Computed values

RPBE against the same mixture relaxed again run on lithium cobalt iron sulfide Li₄CoFeS₄ (P1, #1), compare: mixture finished: energy in RPBE above the mixture of its competing phases = 110 meV per atom